First-principles data

| Formula | Symmetry | Theory | Remark | Result |
|---|---|---|---|---|
| GaNbO4 | Pnc2 | GGA-PBEsol | - | hole conductivity effective mass (directional harmonic mean) 2.079 m0; arithmetic mean of the Voigt and Reuss shear moduli 68.93 GPa; Hill-averaged Young's modulus 184.4 GPa; total-energy difference E − E_C2/m 27.20 meV/atom; Voigt-Reuss-Hill Poisson ratio ν_VRH 0.338 |
| Ba2MgCaSe4 | P2/m | r2SCAN meta-GGA | - | hole conductivity effective mass (directional harmonic mean) 0.448 m0 |
| Ag2CdTiSe2Te2 | Fmm2 | r2SCAN meta-GGA | - | hole conductivity effective mass (directional harmonic mean) 0.663 m0 |
| Zr2PbGeS6Se2 | Cm | r²SCAN+D3(BJ) | - | hole conductivity effective mass (directional harmonic mean) 0.440 m0; maximum phonon frequency at Γ (simulation cell) 532.3 cm-1 |
| RbKSe | P4/nmm | AM05 | doubtful | hole conductivity effective mass (directional harmonic mean) 1.644 m0 |
| BaSrZnF6 | Imm2 | GLLB-SC | doubtful | hole conductivity effective mass (directional harmonic mean) 3.475 m0 |
| CsRbCaClI3 | Imm2 | GGA-PBEsol | doubtful | hole conductivity effective mass (directional harmonic mean) 1.912 m0 |
| Ge3Sn2Se4Te | R3m | r2SCAN meta-GGA | - | hole conductivity effective mass (directional harmonic mean) 0.270 m0 |
| Pb3S2Se | P-3m1 | GGA-PBEsol | doubtful | hole conductivity effective mass (directional harmonic mean) 0.118 m0 |
| ordered HgS0.2Se0.8 | R3m | HISS | doubtful: the gap is so narrow that the bands may be inverted | hole conductivity effective mass (directional harmonic mean) 0.057 m0 |
| CsK3Au2BiSb | Pm | r²SCAN+D4 | doubtful | hole conductivity effective mass (directional harmonic mean) 2.237 m0 |
| AgZn2AlSe4 | I-42m | GGA-PBEsol | - | hole conductivity effective mass (directional harmonic mean) 0.270 m0; arithmetic mean of the Voigt and Reuss shear moduli 23.54 GPa; Hill-averaged Young's modulus 62.87 GPa; elastic modulus C11 83.95 GPa; elastic modulus C12 53.46 GPa |